DFT results

Task: estimate the HSE06 on r2SCAN+rVV10 geometries result for Al-doped wurtzite Ga₀.₇₅Sc₀.₂₅N with Al on 25% of cation sites (stress-free, one quasi-random Ga24Sc12Al12N48 cell, lowest unconstrained path found for polarization reversal in 48 formula units) (remark: not checked against measurements).
Answer: ΔE_sw (switching barrier) 79.0 meV per formula unit

Q: What does r2SCAN give for wurtzite GaN with In on 25% of the cation sites (stress-free, one quasi-random Ga36In12N48 cell, lowest unconstrained path found for polarization reversal in 48 formula units) (remark: not checked against measurements)?
A: The ΔE_sw (switching barrier) is 109.3 meV per formula unit.

Task: estimate the r2SCAN+rVV10 result for polar orthorhombic (Pca21) ZrO2 with Gd on 6.25% of the cation sites and compensating vacancies on 1.56% of the O sites (stress-free, one quasi-random Zr30Gd2O63 cell, lowest unconstrained path found for polarization reversal in 32 formula units) (remark: not checked against measurements).
Answer: ΔE_sw (switching barrier) 15.8 meV per formula unit

Task: estimate the RPA@r2SCAN on r2SCAN+rVV10 geometries result for polar orthorhombic (Pca21) HfO₂ ((001) film at -2% biaxial strain, uniform polarization reversal with the polar and spacer layers swapping roles) (remark: not checked against measurements).
Answer: ΔE_sw (switching barrier) 85.5 meV per formula unit

Q: What does r2SCAN give for polar orthorhombic (Pca21) ZrO₂ with Y on 12.5% of the cation sites and Nb on 12.5% of the cation sites (stress-free, one quasi-random Zr24Y4Nb4O64 cell, uniform polarization reversal with oxygen crossing the cation planes, through Pbcm) (remark: not checked against measurements)?
A: The ΔE_sw (switching barrier) is 127.9 meV per formula unit, the energy of the switched state referenced to the as-built state, dopants staying on the same sites is 0.7 meV per formula unit and the spontaneous polarization P_s (half the switched charge along c) is 69.2 μC/cm2.

Task: estimate the r2SCAN+rVV10 result for polar orthorhombic (Pca21) Hf₀.₅Zr₀.₅O₂ with Ca on 3.12% of the cation sites and compensating vacancies on 1.56% of the O sites ((001) film at 0% biaxial strain, one quasi-random Zr16Hf15CaO63 cell, uniform polarization reversal with oxygen crossing the cation planes, through Pbcm) (remark: not checked against measurements).
Answer: ΔE_sw (switching barrier) 152.3 meV per formula unit, energy of the switched state referenced to the as-built state, dopants staying on the same sites 0.8 meV per formula unit and spontaneous polarization P_s (half the switched charge along c) 66.0 μC/cm2

Q: What does LDA give for wurtzite ZnO alloyed with Mg at 50% of cation sites, where Mg-containing and Mg-free basal cation planes alternate (stress-free, Zn24Mg24O48 cell, lowest unconstrained path found for polarization reversal in 48 formula units) (remark: not checked against measurements; its saddle is one of uniform reversal)?
A: The ΔE_sw (switching barrier) is 31.7 meV per formula unit.

Q: What does PBEsol give for In-doped wurtzite Al₀.₈₃Sc₀.₁₇N with In on 16.7% of cation sites (stress-free, one quasi-random Al32Sc8In8N48 cell, uniform polarization reversal through the layered hexagonal structure) (remark: not checked against measurements)?
A: The ΔE_sw (switching barrier) is 183.1 meV per formula unit, the energy of the switched state referenced to the as-built state, dopants staying on the same sites is -0.1 meV per formula unit and the spontaneous polarization P_s (half the switched charge along c) is 120.4 μC/cm2.

Q: What does PBEsol give for polar orthorhombic (Pca21) ZrO₂ with Gd on 6.25% of the cation sites and compensating vacancies on 1.56% of the O sites ((001) film at -1% biaxial strain, one quasi-random Zr30Gd2O63 cell, uniform polarization reversal through the tetragonal structure) (remark: not checked against measurements)?
A: The ΔE_sw (switching barrier) is 27.5 meV per formula unit, the energy of the switched state referenced to the as-built state, dopants staying on the same sites is 16.6 meV per formula unit and the spontaneous polarization P_s (half the switched charge along c) is 50.9 μC/cm2.

Task: estimate the r2SCAN+rVV10 result for Er-doped wurtzite AlN with Er on 25% of cation sites (stress-free, one quasi-random Al36Er12N48 cell, lowest unconstrained path found for polarization reversal in 48 formula units) (remark: not checked against measurements).
Answer: ΔE_sw (switching barrier) 66.9 meV per formula unit

Task: estimate the r2SCAN+rVV10 result for La-doped wurtzite Ga₀.₇₅Sc₀.₂₅N with La on 2.08% of cation sites (stress-free, one quasi-random Ga35Sc12LaN48 cell, lowest unconstrained path found for polarization reversal in 48 formula units) (remark: not checked against measurements).
Answer: ΔE_sw (switching barrier) 96.2 meV per formula unit

Task: estimate the PBEsol result for polar orthorhombic (Pca21) Hf₀.₅Zr₀.₅O₂ with Y on 6.25% of the cation sites and compensating vacancies on 1.56% of the O sites ((111) film at 0% biaxial strain, one quasi-random Hf15Zr15Y2O63 cell, lowest unconstrained path found for polarization reversal in 32 formula units) (remark: not checked against measurements).
Answer: ΔE_sw (switching barrier) 39.5 meV per formula unit

Task: estimate the r2SCAN result for polar orthorhombic (Pca21) ZrO₂ with Mg on 3.12% of the cation sites and compensating vacancies on 1.56% of the O sites ((111) film at -3% biaxial strain, one quasi-random Zr31MgO63 cell, lowest unconstrained path found for polarization reversal in 32 formula units) (remark: not checked against measurements; the path passes a structure below both polar states).
Answer: ΔE_sw (switching barrier) 20.6 meV per formula unit

Q: What does PBEsol give for wurtzite AlN alloyed with Sc at 16.7% of cation sites, where Sc-containing and Sc-free basal cation planes alternate (stress-free, Al40Sc8N48 cell, uniform polarization reversal through the layered hexagonal structure) (remark: not checked against measurements)?
A: The ΔE_sw (switching barrier) is 124.0 meV per formula unit and the energy of the switched state referenced to the as-built state, dopants staying on the same sites is 0.0 meV per formula unit.

Q: What does r2SCAN give for wurtzite AlN with B on 8.33% of the cation sites ((0001) film at -3% biaxial strain, one quasi-random Al44B4N48 cell, lowest unconstrained path found for polarization reversal in 48 formula units) (remark: not checked against measurements)?
A: The ΔE_sw (switching barrier) is 88.1 meV per formula unit.

Task: estimate the r2SCAN+rVV10 result for polar orthorhombic (Pca21) ZrO₂ with Ba on 3.12% of the cation sites and compensating vacancies on 1.56% of the O sites ((001) film at +3% biaxial strain, one quasi-random Zr31BaO63 cell, lowest unconstrained path found for polarization reversal in 32 formula units) (remark: not checked against measurements).
Answer: ΔE_sw (switching barrier) 38.0 meV per formula unit

Task: estimate the HSE06 on r2SCAN+rVV10 geometries result for polar orthorhombic Hf₀.₅Zr₀.₅O₂ with Ti substituting for 12.5% of the cations (stress-free, one quasi-random Hf14Zr14Ti4O64 cell, uniform polarization reversal with the polar and spacer layers swapping roles) (remark: not checked against measurements; may be too low, as this method's own top may lie elsewhere; another path to the same state is lower).
Answer: ΔE_sw (switching barrier) 10.2 meV per formula unit

Q: What does r2SCAN+rVV10 give for Ca-Hf co-doped wurtzite AlN with 25% Ca and 25% Hf on the cation sites (stress-free, one quasi-random Al24Ca12Hf12N48 cell, lowest unconstrained path found for polarization reversal in 48 formula units) (remark: not checked against measurements)?
A: The ΔE_sw (switching barrier) is 35.6 meV per formula unit.

Q: What does r2SCAN give for polar orthorhombic (Pca21) HfO2 with Y on 12.5% of the cation sites and Nb on 12.5% of the cation sites (stress-free, one quasi-random Hf24Y4Nb4O64 cell, lowest unconstrained path found for polarization reversal in 32 formula units) (remark: not checked against measurements)?
A: The ΔE_sw (switching barrier) is 32.0 meV per formula unit.

Task: estimate the r2SCAN+rVV10 result for polar orthorhombic (Pca21) HfO2 with Mg on 6.25% of the cation sites and compensating vacancies on 3.12% of the O sites (stress-free, one quasi-random Hf30Mg2O62 cell, uniform polarization reversal with oxygen crossing the cation planes, through Pbcm) (remark: not checked against measurements).
Answer: ΔE_sw (switching barrier) 168.2 meV per formula unit, energy of the switched state referenced to the as-built state, dopants staying on the same sites 18.8 meV per formula unit and spontaneous polarization P_s (half the switched charge along c) 69.4 μC/cm2

Q: What does LDA give for polar orthorhombic (Pca21) HfO2 with Sr on 3.12% of the cation sites and compensating vacancies on 1.56% of the O sites ((001) film at +1% biaxial strain, one quasi-random Hf31SrO63 cell, uniform polarization reversal with oxygen crossing the cation planes, through Pbcm) (remark: not checked against measurements)?
A: The ΔE_sw (switching barrier) is 159.2 meV per formula unit, the energy of the switched state referenced to the as-built state, dopants staying on the same sites is -0.1 meV per formula unit and the spontaneous polarization P_s (half the switched charge along c) is 65.8 μC/cm2.

Task: estimate the r2SCAN+rVV10 result for hexagonal wurtzite Al₀.₇₅Sc₀.₂₅N with a cation-site Mg fraction of 2.08% and an anion-site O fraction of 2.08% (stress-free, one quasi-random Al35Sc12MgN47O cell, lowest unconstrained path found for polarization reversal in 48 formula units) (remark: not checked against measurements).
Answer: ΔE_sw (switching barrier) 75.6 meV per formula unit

Task: estimate the r2SCAN+rVV10 result for polar orthorhombic (Pca21) ZrO₂ with Ca on 3.12% of the cation sites and compensating vacancies on 1.56% of the O sites ((001) film at +3% biaxial strain, one quasi-random Zr31CaO63 cell, uniform polarization reversal with the polar and spacer layers swapping roles) (remark: not checked against measurements; the path passes a structure below both polar states).
Answer: ΔE_sw (switching barrier) 7.8 meV per formula unit

Q: What does r2SCAN give for Lu-doped wurtzite Al₀.₆₇Sc₀.₃₃N with Lu on 4.17% of cation sites (stress-free, one quasi-random Al30Sc16Lu2N48 cell, uniform polarization reversal through the layered hexagonal structure) (remark: not checked against measurements)?
A: The ΔE_sw (switching barrier) is 89.3 meV per formula unit, the energy of the switched state referenced to the as-built state, dopants staying on the same sites is 0.6 meV per formula unit and the spontaneous polarization P_s (half the switched charge along c) is 107.0 μC/cm2.

Q: What does PBEsol give for B-doped wurtzite AlN with B on 16.7% of cation sites ((0001) film at +1% biaxial strain, one quasi-random Al40B8N48 cell, uniform polarization reversal through the layered hexagonal structure) (remark: not checked against measurements)?
A: The ΔE_sw (switching barrier) is 312.5 meV per formula unit and the energy of the switched state referenced to the as-built state, dopants staying on the same sites is 1.4 meV per formula unit.

Q: What does HSE06 on r2SCAN+rVV10 geometries give for polar orthorhombic (Pca21) Hf₀.₅Zr₀.₅O₂ with Al on 6.25% of the cation sites and compensating vacancies on 1.56% of the O sites (stress-free, one quasi-random Hf15Zr15Al2O63 cell, lowest unconstrained path found for polarization reversal in 32 formula units) (remark: not checked against measurements)?
A: The ΔE_sw (switching barrier) is 27.5 meV per formula unit.

Task: estimate the PBEsol result for Pca2₁ HfO₂ with 12.5% Ta on cation sites and 6.25% N on anion sites (stress-free, one quasi-random Hf28Ta4O60N4 cell, uniform polarization reversal with oxygen crossing the cation planes, through Pbcm) (remark: not checked against measurements).
Answer: ΔE_sw (switching barrier) 151.5 meV per formula unit, energy of the switched state referenced to the as-built state, dopants staying on the same sites 3.6 meV per formula unit and spontaneous polarization P_s (half the switched charge along c) 67.3 μC/cm2

Task: estimate the r2SCAN+rVV10 result for polar orthorhombic (Pca21) HfO2 with Sn on 3.12% of the cation sites and uncompensated vacancies on 1.56% of the O sites (stress-free, one quasi-random Hf31SnO63 cell, uniform polarization reversal through the tetragonal structure) (remark: not checked against measurements).
Answer: ΔE_sw (switching barrier) 76.1 meV per formula unit, energy of the switched state referenced to the as-built state, dopants staying on the same sites 29.6 meV per formula unit and spontaneous polarization P_s (half the switched charge along c) 49.9 μC/cm2

Task: estimate the HSE06 on r2SCAN+rVV10 geometries result for polar orthorhombic (Pca21) HfO₂ with Sc on 6.25% of the cation sites and compensating vacancies on 1.56% of the O sites ((001) film at -3% biaxial strain, one quasi-random Hf30Sc2O63 cell, uniform polarization reversal with the polar and spacer layers swapping roles) (remark: not checked against measurements).
Answer: ΔE_sw (switching barrier) 67.5 meV per formula unit

Task: estimate the r2SCAN result for polar orthorhombic ZrO₂ with both Sn substitution (3.12% of cation sites) and uncompensated O-site vacancies (3.12% of O sites) (stress-free, one quasi-random Zr31SnO62 cell, uniform polarization reversal with the polar and spacer layers swapping roles) (remark: not checked against measurements).
Answer: ΔE_sw (switching barrier) 29.4 meV per formula unit, energy of the switched state referenced to the as-built state, dopants staying on the same sites -0.1 meV per formula unit and spontaneous polarization P_s (half the switched charge along c) 49.0 μC/cm2

Task: estimate the HSE06 on r2SCAN+rVV10 geometries result for Zr-doped polar orthorhombic (Pca2_1) HfO₂ with Zr on 50% of cation sites, the dopants filling adjacent cation planes normal to the polar phase's c axis in turn (stress-free, Hf16Zr16O64 cell, uniform polarization reversal with oxygen crossing the cation planes, through Pbcm) (remark: not checked against measurements).
Answer: ΔE_sw (switching barrier) 181.9 meV per formula unit

Q: What does HSE06 on r2SCAN+rVV10 geometries give for polar orthorhombic (Pca21) Hf0.5Zr0.5O2 with Al on 6.25% of the cation sites, compensating vacancies on 1.56% of the O sites and uncompensated vacancies on 1.56% of the O sites (stress-free, one quasi-random Hf15Zr15Al2O62 cell, uniform polarization reversal through the tetragonal structure) (remark: not checked against measurements; the tetragonal structure is distorted)?
A: The ΔE_sw (switching barrier) is 60.0 meV per formula unit.